* Tl2Cd3Te4 (thallium cadmium telluride) in Ibam, orthorhombic, (001) slab: DFT-r2SCAN (remark: may be polar) surface energy γ 0.42 J/m^2
* ScIrSi (scandium iridium silicide) in Pnma, orthorhombic: r2SCAN, with independent particles imaginary part of the film's refractive index at 365 nm 2.23, refractive index n of the film at 365 nm 3.10
* TiV2O6 (titanium vanadium oxide) in Pmn2_1, orthorhombic: r2SCAN+U, with HSE06's ε∞ highest Γ-point phonon frequency including LO–TO splitting 885 1/cm, maximum principal refractive index n_max 2.62
* TlSbSe2 in P-1, triclinic: r2SCAN+rVV10 ρ 6.85 g/cm3, decomposition energy (negative if stable) -22 meV/atom, cohesive energy of the solid 3.01 eV/atom
* MgMnNi4Ge2 (magnesium manganese nickel germanide) in Fd-3m, cubic: a learned potential, quasi-harmonic to first order, on a structure that the potential relaxed and DFT didn't average linear thermal expansion coefficient at room temperature (machine-learning potential) 17.7 ppm/°C, mean linear thermal expansion coefficient from 300 to 1000 K predicted by a machine-learning potential 18.5 ppm/°C, average Grüneisen parameter at room temperature from a machine-learning potential 2.44, MLIP-predicted isochoric thermal pressure coefficient at room temperature 7.65 MPa/K, lattice thermal expansion coefficient (1/a)(da/dT) at room temperature with an ML potential 17.7 ppm/°C, linear thermal expansion coefficient along the b axis at room temperature from a machine-learned potential 17.7 ppm/°C
* InN (indium nitride) in Pa-3, cubic: DFT-r2SCAN bulk modulus B 131 GPa [measured: InN (wurtzite, P63mc): bulk modulus 140 GPa (300 K, adiabatic, derived from measured elastic constants)]
* Ge3Si in Pmc2_1, orthorhombic: DFT-HSE06 computed minimum direct energy gap 0.67 eV, computed energy gap including spin-orbit interaction 0.55 eV, ρ 4.61 g/cm3, decomposition energy (negative if stable) 25 meV/atom
* Be2B2O5 in C2, monoclinic: DFT-r2SCAN V/N 7.1 Å³ per atom
* RhIrSb6 (rhodium iridium antimonide) in C2/m, monoclinic: DFT-r2SCAN ΔE_f -0.42 eV/atom
* Hg2WO5 in P1: DFT-r2SCAN modulus of rigidity (G) 19 GPa, modulus of elasticity 45 GPa
* GaCuGeSiAsP3 in P1, triclinic: MPB, on r2SCAN with the gap of HSE06 minimum center-to-center spacing of two waveguides at a wavelength of 1550 nm 995 nm
* MgCu2GeO4 in P2/m, monoclinic, temperature: 300: DFT-r2SCAN κ_L along c at room temperature (r2SCAN-BTE) 35.76 W/m-K
* Sc2C3N6 in R-3c, rhombohedral: DFT-r2SCAN computed energy band gap 3.68 eV
* La3CrS6 (lanthanum chromium sulfide) in Pnnm, orthorhombic: DFT-r2SCAN bulk modulus B 78 GPa
* LuHfPt2SnBi in P-4m2: DFT-r2SCAN net spin moment 0.00 μB per atom
* BaGa2O4 (barium gallium oxide) in P6_3, hexagonal: a photodiode's simulation (drift-diffusion, with HSE06's gap and AMSET on r2SCAN's bands) (remark: for evenly absorbed light, since the calculation absorbs none) photodiode 3 dB bandwidth 0.30 GHz, J_sat 115.5 A/cm²